First-principles data

At the rVV10 level, Nb3VO10 [Pm] (remark: doubtful: the cell and its end members may not have kept one structure) shows an energy of mixing from V2O5 and Nb2O5 in the Pmmn structure of 13.23 meV/atom. According to rVV10, Nb1 O10 V3 [Pm] (remark: doubtful: the cell and its end members may not have kept one structure) has an energy of mixing from V2O5 and Nb2O5 in the Pmmn structure of 15.57 meV/atom. According to LDA+U, Nb1 O5 V1 [Pmn21] (remark: doubtful: it includes the strain energy of another functional's geometry) has an energy of mixing from V2O5 and Nb2O5 in the Pmmn structure of 12.94 meV/atom.